Calculated properties

ωB97X-D3(BJ) gives gaseous OsF2 (name: osmium difluoride) a net atomic charge of osmium in the Hirshfeld scheme of 0.53 e, a Hirshfeld charge per F atom of -0.27 e, a Hirshfeld ρs(Os) of 3.61 and a Hirshfeld atomic spin population of each F of 0.19.
ωB97X-D3(BJ) gives gaseous OsH⁻ (triplet, anion of: osmium monohydride) (remark: a ground state's spin is unsure) a net atomic charge of osmium in the Hirshfeld scheme of -0.83 e, a net atomic charge of hydrogen in the Hirshfeld scheme of -0.17 e, a Hirshfeld ρs(Os) of 2.02 and a Hirshfeld ρs(H) of -0.02.